1. ScGa2AlO6 (scandium gallium aluminum oxide) (R3): LAK (remark: doubtful) directionally averaged hole effective mass (harmonic mean) 2.497 m₀
2. ordered CuIn0.5Al0.5O2 (C2/m): DFT (PBEsol) (remark: doubtful) directionally averaged hole effective mass (harmonic mean) 2.958 m₀
3. ordered YTa0.5Nb0.5O4 (P1): DFT-LDA directionally averaged hole effective mass (harmonic mean) 1.771 m₀
4. FeC2N2Te2 (C2/m), sheet, 2 layers: GLLB-SC (remark: doubtful) directionally averaged hole effective mass (harmonic mean) 0.927 m₀
5. SiGe5C6 (P31m): GFN1-xTB (tight binding) directionally averaged hole effective mass (harmonic mean) 0.686 m₀, G_VRH 113.6 GPa, E_VRH 278.1 GPa, highest zone-center phonon frequency of the computed cell 715.8 cm^-1, ΔE_mix vs. P63mc SiC and P63mc GeC -43.52 meV/atom, Poisson's ratio from the Hill-averaged bulk and shear moduli 0.224
6. ZrHf2Si3N8 (P1): DFT (PBE) directionally averaged hole effective mass (harmonic mean) 1.599 m₀
7. ordered In0.5Ga0.5S (P6_3mc), 2D form, 3-layer-thick film: rVV10 directionally averaged hole effective mass (harmonic mean) 2.582 m₀
8. Rb8Se3S (Pm-3m): DFT (PBE) (remark: doubtful) directionally averaged hole effective mass (harmonic mean) 2.839 m₀